DFT results

polar o-Hf0.5Zr0.5O2 with 6.25% of the cations replaced by Al and 1.56% of the O sites left vacant as compensation, stress-free, one quasi-random Hf15Zr15Al2O63 cell, single domain, axis 1 the long one and 3 along the polarization as counted from fluorite
functional: r2SCAN meta-GGA
remark: not checked against measurements
piezoelectric strain coefficient d33: -1.1 pm/V
piezoelectric strain coefficient d31: -4.9 pm/V
piezoelectric strain coefficient d32: -2.3 pm/V
piezoelectric strain coefficient d15: -5.1 pm/V
piezoelectric strain coefficient d24: 13.5 pm/V
effective d33,f of a film clamped by its substrate, along c: -3.04 pm/V

HN(CH3)2(ads) → N(CH3)2(ads) + H(ads) on Si-terminated NiSi2(111)
functional: optB88-vdW//rev-vdW-DF2
remark: the same calculation in rev-vdW-DF2 missed its lab check
forward barrier Ea,fwd, referenced to the adsorbed reactant: 1.03 eV
transition-state energy relative to the gas-phase reactant: -0.16 eV

ruthenium aluminide in Pm-3m, cubic, vacancy-mediated silver diffusion, on Ru's site, paired with a vacancy of Ru
functional: r2SCAN meta-GGA
remark: not checked against measurements
binding energy of the solute–vacancy pair (positive values mean binding): 0.22 eV

BHF adsorbate on W(110)
functional: r2SCAN+rVV10//rev-vdW-DF2
remark: the same calculation in rev-vdW-DF2 missed its lab check
formation energy E_f with respect to gaseous BH3, HF and H2: -3.55 eV

Si(100)-2×1 surface saturated with H–Si–Si–OH dimers, all oriented the same way within a row, C atom (in C5H9N2, which has no bond to the surface; bonded to H, C and N; one of 2 alike) of reacted 1,3-dimethylimidazol-2-ylidene (turned into C5H9N2 (with H from the slab, with no bond to the surface)), coverage 0.85 per nm²
functional: r2SCAN ΔSCF on r2SCAN+rVV10 geometries
remark: other products may be lower; less sure, as electrons probably drifted into a level that the hole pulls down
C 1s XPS binding energy referred to the vacuum level of the surface before adsorption and calibrated to a single measured peak: 291.69 eV

bare NiAl(110) surface, Cl atom (bonded to Al, and to Al of the surface) of intact adsorbed AlMe2Cl, coverage 1.08 per nm²
functional: RPBE ΔSCF on r2SCAN+rVV10 geometries
remark: its lab check passed, but had no case like this
Fermi-referenced Cl 2p3/2 XPS binding energy calibrated to a single measured peak: 198.69 eV

Si–N bond cleavage by aqueous OH⁻ in the silicon nitride cluster model Si(NH2)3-NH2, 3 further explicit waters, etchant at 1 mol/L, associative path
functional: ωB97M-V/SMD//B3LYP-D4
remark: this method missed its lab check; ωB97M-V's Si-N barriers are far below those from measured etch rates
gas-phase electronic energy term in the Gibbs free energy barrier ΔG‡ at 25 °C: -41.5 kJ mol⁻¹
continuum solvation component of the Gibbs free energy barrier at 25 °C: 40.2 kJ mol⁻¹
zero-point energy contribution to the Gibbs free energy of activation at 25 °C: 15.4 kJ mol⁻¹
thermal enthalpy correction to ΔG‡ (excluding ZPE) at 25 °C: -4.4 kJ mol⁻¹
activation entropy term −TΔS‡ at 25 °C: 60.7 kJ mol⁻¹

amorphous Al2O3 with 7.2 F per nm², etch step *AlF2 + HCl(g) → *AlF2-Cl + H (on 1 O) (HCl splitting its H-Cl bond), at a site with one Al that starts bonded to F at 1.65, F at 1.72, O at 1.79 and O at 1.82 Å, 1.11 nm² cell
functional: HSE06-D3(BJ)//r2SCAN+rVV10
remark: not checked against measurements; one patch of a glass that a learned potential made; one site of one small amorphous model; other bonds change too; the surface is metastable, as it has a lower form
energy of the same dissociation (from the separated reactants to its lowest product found, which may be bonded otherwise than in the equation): -1.59 eV